With harmonic transition-state theory on r2SCAN+rVV10//rev-vdW-DF2, we obtain for CNH₂(ads) → NH₂(ads) + C(ads) on Mo(111) (remark: the same calculation in rev-vdW-DF2 missed its lab check on barriers; a lower minimum than the products' lies just after the saddle) a log₁₀(k_−1/s⁻¹), reverse step, per site with θ = 1 for each reacting adsorbate, T = 300 °C of -1.5.

Calculations on the dissociation of adsorbed CCHC into adsorbed CHC and C on Si/Ti-terminated C54 TiSi₂(131) (a < b < c setting) with harmonic transition-state theory on optB88-vdW//rev-vdW-DF2 (remark: the same calculation in rev-vdW-DF2 missed its lab check on barriers; the surface itself rearranges; the barrier may be too low, as DFT didn't follow the whole path) yield a log₁₀(k_−1/s⁻¹), reverse step, per site with θ = 1 for each reacting adsorbate, T = 300 °C of 4.8.

With harmonic transition-state theory on optB88-vdW//rev-vdW-DF2, we obtain for the reaction Ru(C2H5)Cp(CO)* → Ru(C2H5)(Cp)* + CO* on Ru(10-11) (remark: the same calculation in rev-vdW-DF2 missed its lab check on barriers; the barrier may be far too high, as the path may not begin at the reactant's lowest pose; the path may not begin at the reactant's pose) a log₁₀(k_−1/s⁻¹), reverse step, per site with θ = 1 for each reacting adsorbate, T = 300 °C of 5.0.

With harmonic transition-state theory on rev-vdW-DF2, we obtain for the reaction AlH(CH₃)₂Cl* + RhCl₂* → Al(CH₃)₂Cl* + RhHCl₂* on the Al/Rh-terminated RhAl(110) surface (remark: this method missed its lab check on barriers; close to its periodic image, so may depend on the cell's size; only an estimate, as no saddle converged; further bonds break past the saddle) a log₁₀(k_−1/s⁻¹), reverse step, per site with θ = 1 for each reacting adsorbate, T = 300 °C of 9.5.

With harmonic transition-state theory on optB88-vdW//rev-vdW-DF2, we obtain for decomposition of adsorbed Ir(C₂H₄)(CO)₃ to adsorbed Ir(CO)₃ and adsorbed C₂H₄ on the Ir(111) surface (remark: the same calculation in rev-vdW-DF2 missed its lab check on barriers; an earlier saddle may be higher) a log₁₀(k_−1/s⁻¹), reverse step, per site with θ = 1 for each reacting adsorbate, T = 300 °C of 2.7.

With harmonic transition-state theory on RPBE//rev-vdW-DF2, we obtain for the surface dissociation step Si₂Cl₆(ad) → 2 SiCl₃(ad) on NiSi(111), Ni/Si termination (remark: only an estimate, as no saddle converged) a log₁₀(k_−1/s⁻¹), reverse step, per site with θ = 1 for each reacting adsorbate, T = 300 °C of -10.4 and a log10 of the reaction probability per incident gas molecule at 300 °C of -18.5.

Calculations on the reaction of adsorbed NH₃ with adsorbed I to form adsorbed NH₂ and adsorbed HI on the Si-terminated (10-12) facet of TaSi₂ with harmonic transition-state theory on optB88-vdW//rev-vdW-DF2 (remark: the same calculation in rev-vdW-DF2 missed its lab check on barriers) yield a log₁₀(k_−1/s⁻¹), reverse step, per site with θ = 1 for each reacting adsorbate, T = 300 °C of 6.9.

With harmonic transition-state theory on r2SCAN+rVV10//rev-vdW-DF2, we obtain for the reaction SiHI2* → SiI2* + H* on Si-terminated tetragonal WSi2(112) (remark: the same calculation in rev-vdW-DF2 missed its lab check on barriers; a pose with a barely broken bond is lower; no saddle, as the path falls straight to the products) a log₁₀(k_−1/s⁻¹), reverse step, per site with θ = 1 for each reacting adsorbate, T = 300 °C of 5.1.

Calculations on the RhCl₃ + Al → RhCl₂ + AlCl reaction with all species adsorbed on Rh(111) with harmonic transition-state theory on optB88-vdW//rev-vdW-DF2 (remark: the same calculation in rev-vdW-DF2 missed its lab check on barriers; a lower minimum than the products' lies just after the saddle; no saddle, as the path falls straight to the products) yield a log₁₀(k_−1/s⁻¹), reverse step, per site with θ = 1 for each reacting adsorbate, T = 300 °C of 4.7.

Calculations on the reaction Al(Me-amd)(CH3)2* → Al(Me-amd)(CH3)* + CH3* on Al/Co-terminated CoAl(110) (Me-amd: N,N'-dimethylacetamidinate) with harmonic transition-state theory on rev-vdW-DF2 (remark: this method missed its lab check on barriers) yield a log₁₀(k_−1/s⁻¹), reverse step, per site with θ = 1 for each reacting adsorbate, T = 300 °C of 7.6 and a log10 of the reaction probability per incident gas molecule at 300 °C of 0.0.

With harmonic transition-state theory on rev-vdW-DF2, we obtain for OH* + * → H* + O* on Al-terminated Al₃Ta(110), with * a surface site (remark: this method missed its lab check on barriers; a lower minimum than the products' lies just after the saddle) a log₁₀(k_−1/s⁻¹), reverse step, per site with θ = 1 for each reacting adsorbate, T = 300 °C of 4.9.

With harmonic transition-state theory on rev-vdW-DF2, we obtain for the reaction AlH3Cl* + Cu* → AlH2Cl* + CuH* on Al-terminated θ-CuAl2(001) (remark: this method missed its lab check on barriers; the saddle has no imaginary mode on a rigid slab) a log₁₀(k_−1/s⁻¹), reverse step, per site with θ = 1 for each reacting adsorbate, T = 300 °C of 10.1.

With harmonic transition-state theory on r2SCAN+rVV10//rev-vdW-DF2, we obtain for the reaction SiBrN(CH3)2* → SiN(CH3)2* + Br* on Si-terminated hexagonal MoSi2(10-11) (remark: the same calculation in rev-vdW-DF2 missed its lab check on barriers; the surface itself rearranges) a log₁₀(k_−1/s⁻¹), reverse step, per site with θ = 1 for each reacting adsorbate, T = 300 °C of 2.8.

With harmonic transition-state theory on rev-vdW-DF2, we obtain for the reaction SiHI3* → SiHI2* + I* on Si-terminated NbSi2(10-12) (remark: this method missed its lab check on barriers; the barrier may be too low, as DFT didn't follow the whole path) a log₁₀(k_−1/s⁻¹), reverse step, per site with θ = 1 for each reacting adsorbate, T = 300 °C of 6.6 and a log10 of the reaction probability per incident gas molecule at 300 °C of 0.0.

With harmonic transition-state theory on optB88-vdW//rev-vdW-DF2, we obtain for the reaction MoO(NH)Cl3* + H* → MoO(NH)Cl2* + HCl* on Mo/N-terminated β-Mo2N(001) (remark: the same calculation in rev-vdW-DF2 missed its lab check on barriers; a lower minimum than the products' lies just after the saddle; a much lower path may exist; only an estimate, as no saddle converged) a log₁₀(k_−1/s⁻¹), reverse step, per site with θ = 1 for each reacting adsorbate, T = 300 °C of 5.7.

Calculations on the reaction Sc(MeCp)3* → Sc(cyclo[C(CH2)CHCHCHCH])(MeCp)2* + H* on Al/Sc-terminated Al3Sc(111) with harmonic transition-state theory on rev-vdW-DF2 (remark: this method missed its lab check on barriers; a bond is so stretched that an adsorbate may be little more than its pieces) yield a log₁₀(k_−1/s⁻¹), reverse step, per site with θ = 1 for each reacting adsorbate, T = 300 °C of 1.0.